Simulation summary

Within PBE, MgVPCl (P4/mmm) (lattice fixed to that of MgVPBr) (remark: doubtful) is found to have a density of states within about 0.4 eV of the Fermi level of 0.715 states/eV per atom.

Within LDA, Pt4B3 (C2/c) is found to have a density of states within about 0.4 eV of the Fermi level of 0.239 states/eV per atom.

ZrCo4Al8 (I4/mmm) was studied in PW91, where its density of states within about 0.4 eV of the Fermi level equals 0.653 states/eV per atom.

L11 PdPt was studied in WC (remark: doubtful), where its density of states within about 0.4 eV of the Fermi level equals 1.524 states/eV per atom.

Co4NiSi10 (Immm) (-1.6% biaxial strain in the (001) plane) was studied in PBEsol, where its density of states within about 0.4 eV of the Fermi level equals 0.288 states/eV per atom, its energy relative to the unstrained cell equals 6.937 meV/atom and its mean in-plane stress, positive in tension equals -5.752 GPa.

Pb9Si7 (Cm) was studied in PBEsol, where its density of states within about 0.4 eV of the Fermi level equals 0.226 states/eV per atom.

Within r2SCAN, Ni2In-type MnPtGa (spin-unpolarized) is found to have a density of states within about 0.4 eV of the Fermi level of 1.591 states/eV per atom and an energy relative to the ferromagnetic start of 2170 meV per Mn atom.

Ni2AlO4 (Fd-3m) was studied in PBEsol (remark: doubtful), where its density of states within about 0.4 eV of the Fermi level equals 0.521 states/eV per atom and its spin polarisation near the Fermi level equals 68.07 %.